monoclinic AgAuMo<sub>16</sub> (C2/m), -0.8% uniaxial strain parallel to [100] / r²SCAN / maximum distance from Ag to its first-shell neighbors 3.204 Å / mean lateral strain ε<sub>lat</sub> 0.332 %
TiBi (P63/mmc), started as NiAs type / PBEsol / formation energy from the elements -0.2 eV/atom